Computed values

We ran GGA-PBEsol on Al$_{2}$GeTe (space group I$\bar{4}$2d) and found that its hole effective mass (harmonic mean over directions) is 0.196 m_0, its Hill shear modulus is 28.73 GPa, its VRH-averaged elastic modulus E is 73.15 GPa, its stiffness matrix element C11 is 79.11 GPa and its stiffness matrix element C12 is 41.19 GPa.
We ran r²SCAN+D3(BJ) on SiSbSe3 (space group R-3) and found that its hole effective mass (harmonic mean over directions) is 0.582 m_0.
We ran rev-vdW-DF2 on a two-dimensional crystal of W$_{2}$MoS$_{4}$Te$_{2}$ (space group Cm) (2 layers thick) and found that its hole effective mass (harmonic mean over directions) is 2.118 m_0.
We ran rev-vdW-DF2 on In$_{2}$AlGaSe$_{3}$Te (space group Pm) and found that its hole effective mass (harmonic mean over directions) is 0.185 m_0, its Hill shear modulus is 15.07 GPa, its VRH-averaged elastic modulus E is 37.55 GPa, its highest Gamma-point phonon wavenumber of the calculated cell is 337.4 cm^-1, its mixing energy relative to In$_{2}$Ga$_{2}$Se$_{3}$Te and In$_{2}$Al$_{2}$Se$_{3}$Te in the Pm structure is -3.411 meV atom⁻¹ and its ν (Hill average) is 0.245.
When CsInBr$_{2}$ (space group C2/c) is calculated with mTASK, the hole effective mass (harmonic mean over directions) is 0.869 m_0.
We ran r²SCAN+D3(BJ) on Ag$_{2}$SnTiS$_{4}$ (space group Pmn2$_{1}$) (remark: doubtful) and found that its hole effective mass (harmonic mean over directions) is 1.913 m_0.
When GeSSe (space group Pccm) is calculated with r²SCAN+D3(BJ), the hole effective mass (harmonic mean over directions) is 2.314 m_0.
When Rb3Na6SbAs2O12 (space group I222) is calculated with GGA-PBEsol (remark: doubtful), the hole effective mass (harmonic mean over directions) is 4.736 m_0.